monoclinic zirconium(IV) oxide, F substituting for O paired with N substituting for O (FO–NO) by hybrid DFT (HSE06) -> metastable ε(+4/+3) − Ev 1.18 eV, metastable Ec − ε(+4/+3) 4.03 eV, metastable ε(+3/+2) − Ev 1.73 eV, metastable Ec − ε(+3/+2) 3.47 eV, metastable ε(+2/+1) − Ev 1.82 eV, metastable Ec − ε(+2/+1) 3.38 eV
monoclinic hafnium(IV) oxide, Zr substituting for Hf paired with interstitial O (Zr(Hf)–Oᵢ) by hybrid DFT (HSE06) -> metastable ε(+2/+1) − Ev 0.90 eV, metastable Ec − ε(+2/+1) 4.78 eV, metastable ε(+1/0) − Ev 0.88 eV, metastable donor ionization energy (+1/0) 4.81 eV, metastable acceptor ionization energy (0/-1) 2.88 eV, metastable Ec − ε(0/-1) 2.81 eV